* In7GaSe8 (P3m1), neutral In vacancy (site 7 of 7), 48-atom cell: LDA (remark: doubtful) total spin magnetic moment of the cell 0.333 μ_B, maximum local spin moment 0.032 μ_B
* RhPCl2 (P3m1): PET-OMat-S+D3(BJ) (machine-learned potential) bulk modulus B 32 GPa
* Ag3In (P63/mmc), (0001) surface, 9.5 Å film: LDA E_vac − EF 4.76 eV
* monoclinic LaLuO8W2 (C2, monoclinic): r²SCAN volume per atom 12.7 Å³/atom
* L12 InPt3 (Pm-3m, cubic), iron dopant on an indium site (FeIn), 1 in 8: vdW-DF2 (remark: doubtful) total spin magnetic moment of the cell 5.013 μ_B
* V2FeNiSn2 (I-42d): GGA-PBEsol lattice parameter a 5.759 Å, lattice parameter c 11.50 Å
* trigonal Al4AsIn2P5 (P3m1, trigonal), tin dopant on an indium site (SnIn) (site 1 of 2), 12.5% Sn: r²SCAN+rVV10 (remark: doubtful: the moment doesn't fit the electron count, so bands are partly filled on this k-mesh) total spin magnetic moment of the cell 0.556 μ_B, maximum local spin moment 0.074 μ_B
* HfZr2Ti4N7 (R3m), B substituting for N (site 7 of 7), 14.3% B: GGA-PBEsol DOS near EF (about ±0.4 eV) 0.379 states/eV per atom
* tetragonal AgAl3Cu (I4mm, tetragonal), neutral silver monovacancy (VAg), 45-atom cell: LDA (remark: doubtful) DOS near EF (about ±0.4 eV) 0.344 states/eV per atom
* Fe2Co19Pd9 (P321), far pair: r²SCAN+rVV10 DOS near EF (about ±0.4 eV) 0.821 states/eV per atom, spin polarisation near the Fermi level -67.45 %, total spin magnetic moment of the cell 43.97 μ_B, maximum local spin moment 3.215 μ_B, pair interaction energy (negative = attractive) -0.014 eV
* tetragonal AgIn5 (P4/mmm, tetragonal): r²SCAN+rVV10 ΔHf 0.01 eV atom⁻¹
* cubic Cu4RhTa (F-43m, cubic), platinum dopant on a rhodium site (PtRh), 1 in 4: HSEsol DOS near EF (about ±0.4 eV) 0.288 states/eV per atom